Simulation summary

| crystal | space group | system | theory | remark | result |
|---|---|---|---|---|---|
| orthorhombic ZrMoSi4C6 | Pmm2, #25 | Hf_{Zr}, 1-in-4 replacement | DFT (r2SCAN) | - | lattice constant a 3.159 Å; lattice constant b 3.182 Å; lattice constant c 13.92 Å; mean distance from the doped site to its 4 nearest neighbours 2.148 Å; change in volume per atom -0.165 % |
| rhombohedral FrNa2Cu3P2 | R-3m, #166 | Ba_{Fr}, 1-in-4 replacement | DFT-PBEsol | - | computed gap between filled and empty levels 0.000 eV |
| MnP-type PdSi | Pnma, #62 | (110) surface plane, 4.4 Å slab | DFT (r2SCAN) | - | work function 4.8 eV |
| Pt4CoNi3Ga4 | P-1 | - | hybrid DFT (HSE06) | doubtful: it includes the strain energy of another functional's geometry | formation energy -0.6 eV per atom |
| zircon-type TbVO4 | - | - | DFT-PBEsol | doubtful: the run may have ended in a false, metastable or unconverged electronic or spin state | formation energy -3.0 eV per atom |
| Na3Ca3AlAs4 | P63mc | Si substituting for As (4-fold site), 1 in 16 | DFT (LDA) | doubtful: the moment doesn't fit the electron count, so bands are partly filled on this k-mesh | net spin moment of the cell 0.889 μB; largest spin moment on one atom 0.463 μB |
| Ba2Au3Si | Pmm2 | neutral C interstitial, 24-atom cell, from the pure elements | DFT-PBEsol | - | formation energy 0.6 eV |
| tetragonal EuFe2P2 | I4/mmm, #139 | neutral Fe_{Eu}, 25-atom cell, chemical potentials of the pure elements | PET-OMat-S (machine-learned potential) | - | formation energy 4.0 eV |
| monazite-type SrSeO4 | - | (001) surface plane, 10.4 Å slab | DFT (r2SCAN) | - | ionization potential 7.7 eV |
| tetragonal TiRhCu2 | I4/mmm, #139 | - | MACE-MPA-0 (machine-learned potential) | - | formation energy -0.4 eV per atom |
| hexagonal ordered Ge0.5SiSn0.5C | P63mc, #186 | Sb_{Sn}, 1-in-8 replacement | r2SCAN+SOC | - | density of states within about 0.4 eV of the Fermi level 0.161 states/eV per atom |
| rhombohedral Na4CdAs2 | R-3m, #166 | (11-20) surface plane, 12.8 Å slab | DFT-PBEsol | - | ionization potential 3.6 eV |
| monoclinic ordered Sn0.5Ge0.25Si0.25O2 | P2/m, #10 | - | DFT (r2SCAN) | - | mean distance from Ge to its 6 nearest neighbours 1.906 Å; mean distance from Sn to its 6 nearest neighbours 2.037 Å |
| monoclinic Hf8Co4SnSb3 | Cm, #8 | - | hybrid DFT (HSE06) | doubtful: it includes the strain energy of another functional's geometry | energy of mixing from Hf2CoSn and Hf2CoSb in the P21/m structure 0.307 meV/atom |
| Y2Au2Zn3 | C2/m | - | MS-PBEl | - | density of states within about 0.4 eV of the Fermi level 0.539 states/eV per atom |
| Sr2CaPbS4 | P2/m | - | hybrid DFT (HSE06) | - | lattice constant a 7.265 Å; lattice constant b 4.201 Å; lattice constant c 7.301 Å |
| hexagonal Sr3PdSn3Bi2 | P-62m, #189 | (10-10) surface plane, 21.2 Å slab | DFT-PBEsol | - | computed band gap 0.0 eV |
| orthorhombic ordered Cd0.2Hg0.6Zn0.2Te | Imm2, #44 | (100) surface plane, 6.8 Å slab | hybrid DFT (HSE06) | - | mean distance to the nearest neighbour 2.745 Å; distance between the film's outermost nuclei 5.029 Å; shortest distance between two atoms 2.620 Å |
| hexagonal AuCu3 | P63/mmc, #194 | Ni_{Cu}, 1-in-18 replacement | r2SCAN+rVV10 | - | density of states within about 0.4 eV of the Fermi level 0.337 states/eV per atom |
| MgZrNi2 | - | (010) film, ~10 Å thick, indexed on the ordered crystal's axes | BEEF-vdW | - | density of states within about 0.2 eV of the Fermi level 0.822 states/eV per atom |
| tetragonal La2Ag3CuAl4 | P-4m2, #115 | Ga_{Al} (site 2 of 3), 5% Ga doping | HSE12s | - | density of states within about 0.4 eV of the Fermi level 0.534 states/eV per atom |
| rhombohedral Ca4Pt3Ag | R-3m, #166 | neutral Ca_{Pt} (8-fold site), calculated in a cell of 32 atoms | N12 | - | density of states within about 0.4 eV of the Fermi level 0.413 states/eV per atom |
| Ca2Pt3CuAl4 | P-4m2 | - | r2SCAN+SOC | - | density of states within about 0.4 eV of the Fermi level 0.462 states/eV per atom |
| HgZn3Se4 | P3m1 | (11-20) surface, 10.1 Å film | DFT-PBEsol | - | surface energy 0.3 J/m² |
| cubic AuIn2 | Fm-3m, #225 | - | MS0 | doubtful | density of states within about 0.4 eV of the Fermi level 0.299 states/eV per atom |
| hexagonal MgCuP | P63mc, #186 | (10-10) surface plane, 10.2 Å slab | rev-vdW-DF2 | - | work function 4.5 eV |
| Fe5WSi4 | - | (110) film, thickness ≈ 8 Å, indices referred to the ordered cell, Cr substituted for the outermost Fe | BEEF-vdW | - | density of states within about 0.2 eV of the Fermi level 0.814 states/eV per atom; spin polarisation near the Fermi level -3.41 %; largest spin moment on one atom 2.014 μB |
| rhombohedral ordered In0.75Al0.25As0.5Sb0.5 | R3m, #160 | - | DFT (r2SCAN) | - | computed gap between filled and empty levels 0.000 eV |
| TiWCu | - | (100) film, about 8 Å thick (on the ordered crystal's own axes), with Ag for the outermost Cu | N12 | - | density of states within about 0.2 eV of the Fermi level 0.973 states/eV per atom; spin polarisation near the Fermi level 0.74 %; largest spin moment on one atom 0.022 μB |
| tetragonal Hf5Fe4Zn | P4/mmm, #123 | (110) surface plane, 8.8 Å slab | hybrid DFT (HSE06) | - | work function 4.4 eV |
| rhombohedral MgScAu4Zn2 | R-3m, #166 | - | DFT (r2SCAN) | - | lattice constant a 4.574 Å; lattice constant c 22.49 Å |
| IrCoCu2Al6 | P3m1 | neutral Co-on-Al antisite (next to 6 Al, 3 Co and 3 Cu), 40-atom cell, from the pure elements | MS0 | doubtful: it includes the strain energy of another functional's geometry | formation energy 1.0 eV |